Simulation summary

| compound | system | method | remark | change in ionization potential relative to the bare film (from the bulk VBM, averaged over both surfaces) [eV] |
|---|---|---|---|---|
| isolated HfO2(010) slab of 6 cation layers cleaved from the bulk polar orthorhombic Pmn21 phase | indexing cell 3.4 Å × 5.1 Å × 3.8 Å, H2O uptake of 2 per 26 Å² per side | one-shot HSE06 on r2SCAN+rVV10 orbitals and geometries | not checked against measurements; sensitive to the arrangement of H | -1.99 |
| freestanding (011)-oriented ZrO2 thin film 6 cation layers thick, cut from the ferroelectric orthorhombic Pca2_1 phase | polar axis: c, cell area: 38 Å², adsorbed H2O: 3 per face, H⁺ moved from positive to negative face: 1 | r2SCAN+rVV10 | not checked against measurements; the bare film is only metastable; some molecules are loosely bound and turn easily; sensitive to the arrangement of H | -0.02 |
| a free-standing (-101) film of 8 cation layers cut from monoclinic (P21/c) Hf0.5Zr0.5O2 | Hf and Zr in alternate planes, with 1 NH3 taken up on each face per 35 Å² cell | one-shot HSE06 on r2SCAN+rVV10 orbitals and geometries | not checked against measurements; sensitive to the arrangement of H | -1.09 |